First-principles data

Compound & Space group & System & Theory & Remark & Result \\
\hline
Si₂CN₄ & Pc & Fe replacing Si (FeSi), 1 in 8 & r²SCAN & doubtful: two programs disagree under PBEsol & substitution energy E_sub 4.90 eV \\
WMoSSe₃ & Pmc2₁ & freestanding sheet, 3 layers & rVV10 & doubtful & ionization potential 5.51 eV \\
MnFe₈Pd₃ intermetallic & Pmmm & - & HSEsol & - & computed bandgap 0.00 eV \\
titanium platinum nickel germanide (Ti₄Pt₃NiGe₄) & Amm2 & neutral Ge vacancy (VGe) (next to 1 Ni, 3 Pt and 6 Ti), 24-atom cell & EV93 & doubtful & net spin magnetic moment per cell 0.281 Bohr magnetons; highest spin magnetic moment among all atomic sites 0.064 Bohr magnetons \\
Sr₂CN₂F₂ & P3̄m1 & (112̄0) surface plane, 6.0 Å film & HSE06 & - & electron affinity χ 0.99 eV \\
rubidium chloride (RbCl₂) & I4/mmm & (100) surface plane, 4.5 Å film & HSE06 & - & ionization potential 7.00 eV \\
Nb₃MoCN₂ & Immm & (100) surface plane, 4.4 Å film & PBEsol & - & computed bandgap 0.00 eV \\
NaCl-type InAs & - & (110) surface plane, 12.0 Å film & rMGGAC & doubtful: the run may have ended in a false, metastable or unconverged electronic or spin state & density of states within about 0.2 eV of the Fermi energy 0.371 states/eV per atom \\